First-principles data

formula	case	theory	remark	core-level Co 2p3/2 binding-energy shift (relative to the substrate's own line) [eV]
bare Co(0001) slab	surface Co atom (bonded to 9 Co, and to 2 C of the adsorbate; 0.1 Å above the adsorbate-free surface's top heavy atom; one of 3 alike) beside intact adsorbed thiophene, surface coverage 1.19 nm⁻²	PBEsol ΔSCF on r²SCAN+rVV10 geometries	its lab check passed, but had no case like this; at best metastable, as a reacted form is lower; about the mean of a spin-split line	-0.07